ωB97M-V//r2SCAN+rVV10 run on hydroxylated m-HfO2(-111) with 2.3 terminal and 2.3 bridging OH groups per nm², reaction O-H* + O-Hf(C5H5)(NMe2)2* → (O)2Hf(C5H5)(NMe2)* + HNMe2 (later ligand exchange; following O-H* + HfCp(NMe2)3 → O-Hf(C5H5)(NMe2)2* + HNMe2; the grafted Hf is bonded to two O of the surface), slab model with a 1.31 nm² lateral cell (remark: not checked against measurements) finished: reaction energy including product desorption = 1.00 eV, ΔE(ads. products), pre-desorption reaction energy = 0.39 eV, desorption energy E_des (gaseous product) = 0.61 eV
CCSD(T)//PBE0-D3(BJ) run on gas-phase reaction BHBr2 → BBr2 + H (remark: not checked against measurements) finished: molar reaction enthalpy at 298 K = 432.2 kJ/mol